| compound | symmetry | functional | remark | energy of mixing ΔE$_{mix}$ (reference states: ScAuAl and ScAgAl, both in space group P$\bar{6}$2c) [meV atom⁻¹] |
|---|---|---|---|---|
| Sc$_{2}$AgAuAl$_{2}$ | P3, no. 143 | hybrid DFT (HSE06) | doubtful | -3.953 |
| Sc3AgAu2Al3 | P31c | DFT (PBEsol) | doubtful | 2.856 |
| Sc6Ag5AuAl6 | P3 | rMS-RPBEl | doubtful: it includes the strain energy of another functional's geometry | -1.154 |